Within DFT-r2SCAN, the CaLaInGa(110) surface in F-43m, cubic (10.7 Å thick film) is found to have a mean distance to the nearest neighbour of 3.203 Å, a distance between the film's outermost nuclei of 8.832 Å and a shortest distance between two atoms of 3.158 Å.